DFT results

When the bismuth oxide BiO2 [C2/c, No. 15] is calculated with G₀W₀@r²SCAN (with r²SCAN's spin-orbit coupling added), the calculated lowest direct G₀W₀ quasiparticle gap including SOC is 2.62 eV and the calculated energy difference between the lowest direct and fundamental quasiparticle gaps (G₀W₀ including spin–orbit coupling) is 0.10 eV.
We ran G₀W₀@r²SCAN (with r²SCAN's spin-orbit coupling added) on BeSnAsP [Cc, No. 9] and found that its calculated lowest direct G₀W₀ quasiparticle gap including SOC is 1.66 eV and its calculated energy difference between the lowest direct and fundamental quasiparticle gaps (G₀W₀ including spin–orbit coupling) is 0.12 eV.
We ran G₀W₀@r²SCAN (with r²SCAN's spin-orbit coupling added) on the cadmium zinc telluride Cd2ZnTe3 [Cc, No. 9] and found that its calculated lowest direct G₀W₀ quasiparticle gap including SOC is 1.74 eV and its calculated energy difference between the lowest direct and fundamental quasiparticle gaps (G₀W₀ including spin–orbit coupling) is 0.00 eV.
When the cadmium beryllium sulfide Cd3BeS4 [I-42m, No. 121] is calculated with G₀W₀@r²SCAN (with r²SCAN's spin-orbit coupling added), the calculated lowest direct G₀W₀ quasiparticle gap including SOC is 3.03 eV and the calculated energy difference between the lowest direct and fundamental quasiparticle gaps (G₀W₀ including spin–orbit coupling) is 0.00 eV.
When ordered Cd0.5Zn0.5Te [I-42d, No. 122] is calculated with G₀W₀@r²SCAN (with r²SCAN's spin-orbit coupling added), the calculated lowest direct G₀W₀ quasiparticle gap including SOC is 1.79 eV and the calculated energy difference between the lowest direct and fundamental quasiparticle gaps (G₀W₀ including spin–orbit coupling) is 0.00 eV.
We ran G₀W₀@r²SCAN (with r²SCAN's spin-orbit coupling added) on the magnesium zinc arsenide Mg2ZnAs2 [P3m1, No. 156] and found that its calculated lowest direct G₀W₀ quasiparticle gap including SOC is 1.57 eV and its calculated energy difference between the lowest direct and fundamental quasiparticle gaps (G₀W₀ including spin–orbit coupling) is 0.23 eV.
We ran G₀W₀@r²SCAN (with r²SCAN's spin-orbit coupling added) on ordered AlAs0.5P0.5 [P-4m2, No. 115] and found that its calculated lowest direct G₀W₀ quasiparticle gap including SOC is 2.43 eV and its calculated energy difference between the lowest direct and fundamental quasiparticle gaps (G₀W₀ including spin–orbit coupling) is 0.21 eV.
We ran G₀W₀@r²SCAN (with r²SCAN's spin-orbit coupling added) on the yttrium indium oxide Y3In5O12 [Ia-3d, No. 230] and found that its calculated lowest direct G₀W₀ quasiparticle gap including SOC is 3.90 eV and its calculated energy difference between the lowest direct and fundamental quasiparticle gaps (G₀W₀ including spin–orbit coupling) is 0.00 eV.
When ordered AlSb0.75As0.25 [P-43m, No. 215] is calculated with G₀W₀@r²SCAN (with r²SCAN's spin-orbit coupling added), the calculated lowest direct G₀W₀ quasiparticle gap including SOC is 1.64 eV and the calculated energy difference between the lowest direct and fundamental quasiparticle gaps (G₀W₀ including spin–orbit coupling) is 0.12 eV.
When Sr2ScSbO6 [P21/c] is calculated with G₀W₀@r²SCAN (with r²SCAN's spin-orbit coupling added), the calculated lowest direct G₀W₀ quasiparticle gap including SOC is 6.57 eV and the calculated energy difference between the lowest direct and fundamental quasiparticle gaps (G₀W₀ including spin–orbit coupling) is 0.00 eV.
When KBrO4 [Pnma, No. 62] is calculated with G₀W₀@r²SCAN (with r²SCAN's spin-orbit coupling added), the calculated lowest direct G₀W₀ quasiparticle gap including SOC is 7.90 eV and the calculated energy difference between the lowest direct and fundamental quasiparticle gaps (G₀W₀ including spin–orbit coupling) is 0.05 eV.
We ran G₀W₀@r²SCAN (with r²SCAN's spin-orbit coupling added) on HgAu2SiSe3S [Cm, No. 8] and found that its calculated lowest direct G₀W₀ quasiparticle gap including SOC is 1.32 eV and its calculated energy difference between the lowest direct and fundamental quasiparticle gaps (G₀W₀ including spin–orbit coupling) is 0.00 eV.
We ran G₀W₀@r²SCAN (with r²SCAN's spin-orbit coupling added) on SrMoO4 [C2/m] and found that its calculated lowest direct G₀W₀ quasiparticle gap including SOC is 7.28 eV and its calculated energy difference between the lowest direct and fundamental quasiparticle gaps (G₀W₀ including spin–orbit coupling) is 0.00 eV.
We ran G₀W₀@r²SCAN (with r²SCAN's spin-orbit coupling added) on CdAl4As4Se [R3m, No. 160] and found that its calculated lowest direct G₀W₀ quasiparticle gap including SOC is 2.53 eV and its calculated energy difference between the lowest direct and fundamental quasiparticle gaps (G₀W₀ including spin–orbit coupling) is 0.00 eV.
When rutile MgF2 [P42/mnm] is calculated with G₀W₀@r²SCAN, the calculated lowest direct G₀W₀ quasiparticle gap including SOC is 12.57 eV and the calculated energy difference between the lowest direct and fundamental quasiparticle gaps (G₀W₀ including spin–orbit coupling) is 0.00 eV.
When Zn3BeTe4 [P-43m] is calculated with G₀W₀@r²SCAN (with r²SCAN's spin-orbit coupling added), the calculated lowest direct G₀W₀ quasiparticle gap including SOC is 2.88 eV and the calculated energy difference between the lowest direct and fundamental quasiparticle gaps (G₀W₀ including spin–orbit coupling) is 0.00 eV.
When the magnesium zinc sulfide MgZn2S3 [Cmc21, No. 36] is calculated with G₀W₀@r²SCAN (with r²SCAN's spin-orbit coupling added), the calculated lowest direct G₀W₀ quasiparticle gap including SOC is 4.37 eV and the calculated energy difference between the lowest direct and fundamental quasiparticle gaps (G₀W₀ including spin–orbit coupling) is 0.00 eV.
We ran G₀W₀@r²SCAN (with r²SCAN's spin-orbit coupling added) on the bismuth indium selenide BiInSe [Pnma, No. 62] and found that its calculated lowest direct G₀W₀ quasiparticle gap including SOC is 0.73 eV and its calculated energy difference between the lowest direct and fundamental quasiparticle gaps (G₀W₀ including spin–orbit coupling) is 0.06 eV.
We ran G₀W₀@r²SCAN (with r²SCAN's spin-orbit coupling added) on wurtzite ZnS [P63mc, No. 186] and found that its calculated lowest direct G₀W₀ quasiparticle gap including SOC is 3.75 eV and its calculated energy difference between the lowest direct and fundamental quasiparticle gaps (G₀W₀ including spin–orbit coupling) is 0.00 eV.
When Mg2Ga2Se2S3 [P1, No. 1] is calculated with G₀W₀@r²SCAN (with r²SCAN's spin-orbit coupling added), the calculated lowest direct G₀W₀ quasiparticle gap including SOC is 3.88 eV and the calculated energy difference between the lowest direct and fundamental quasiparticle gaps (G₀W₀ including spin–orbit coupling) is 0.00 eV.
When tetragonal TlS [I4/mcm, No. 140] is calculated with G₀W₀@r²SCAN (with r²SCAN's spin-orbit coupling added), the calculated lowest direct G₀W₀ quasiparticle gap including SOC is 1.58 eV and the calculated energy difference between the lowest direct and fundamental quasiparticle gaps (G₀W₀ including spin–orbit coupling) is 0.25 eV.
When ordered MgGeAs0.5P1.5 [C2, No. 5] is calculated with G₀W₀@r²SCAN (with r²SCAN's spin-orbit coupling added), the calculated lowest direct G₀W₀ quasiparticle gap including SOC is 2.23 eV and the calculated energy difference between the lowest direct and fundamental quasiparticle gaps (G₀W₀ including spin–orbit coupling) is 0.00 eV.
When AgMgGaTe3 [Cm] is calculated with G₀W₀@r²SCAN (with r²SCAN's spin-orbit coupling added), the calculated lowest direct G₀W₀ quasiparticle gap including SOC is 1.23 eV and the calculated energy difference between the lowest direct and fundamental quasiparticle gaps (G₀W₀ including spin–orbit coupling) is 0.00 eV.
When the thallium lutetium sulfide TlLuS2 [R-3m, No. 166] is calculated with G₀W₀@r²SCAN (with r²SCAN's spin-orbit coupling added), the calculated lowest direct G₀W₀ quasiparticle gap including SOC is 3.43 eV and the calculated energy difference between the lowest direct and fundamental quasiparticle gaps (G₀W₀ including spin–orbit coupling) is 1.53 eV.